Calculated properties

Formula; System; Theory; Remark; Total Bader charge of the gas-derived atoms in the adsorbed product state [e]
diamond(100)-(2×1), with one H on each dimer atom; etch step (*C)2(*CH)CH + HCl(g) → (*C)2CHCl + *CH2 (HCl breaking the C-C dimer bond), 1.01 nm² cell; r²SCAN+rVV10; charges from the smooth valence density; -0.30